Ni2PdSe4 in #2 was studied in r2SCAN, where its 450 nm reflectance equals 49 %, its 550 nm reflectance equals 57 %, its 633 nm reflectance equals 58 % and its 650 nm reflectance equals 59 %.
Within r2SCAN, Ti2VCu in #123 is found to have a 450 nm reflectance of 45 %, a 550 nm reflectance of 52 %, a 633 nm reflectance of 50 % and a 650 nm reflectance of 50 %.
Nb2Ni3Ru3 in #47 was studied in r2SCAN, where its 450 nm reflectance equals 64 %, its 550 nm reflectance equals 66 %, its 633 nm reflectance equals 65 % and its 650 nm reflectance equals 65 %.
Within r2SCAN, Ag2Ga13 in #166 is found to have a 450 nm reflectance of 74 %, a 550 nm reflectance of 74 %, a 633 nm reflectance of 75 % and a 650 nm reflectance of 74 %.